{"compound": "hcp zinc", "system": "(11-20) biaxial strain, ε∥ = +2.25%, ε⊥ = 0", "method": "SevenNet-l3i5 (machine-learned potential)", "lowest q = 0 optical phonon frequency ν_opt (minus sign if imaginary) [cm⁻¹]": 45.57}
{"compound": "Co3Ni4Ge4", "space_group": "P3m1, trigonal", "method": "PET-OMat-S (machine-learned potential)", "ΔHf [eV/atom]": -0.2}